Calculated properties

We ran B2GP-PLYP-D3(BJ)//ωB97X-D3(BJ) on gaseous Ir(MeCp)(C2H4)2 (name: bis(ethylene)(methylcyclopentadienyl)iridium) (remark: not checked against measurements) and found that its vertical ionization energy is 7.41 eV and its adiabatic ionization energy is 6.92 eV.
We ran r2SCAN+rVV10//rev-vdW-DF2 on CH2 adsorbed on Ir(111) precovered with 7.8 CO per nm² (1.03 nm² cell) (remark: the same calculation in rev-vdW-DF2 missed its lab check on clean surfaces; the layer rearranges into a higher form than its reference, and a lower one may exist; an adsorbed state may be short-lived) and found that its change in adsorption energy from the clean surface (positive if weaker) is 0.38 eV.